Computed values

r2SCAN run on SrGeF6 [Immm] finished: volume per atom = 18.6 Å³/atom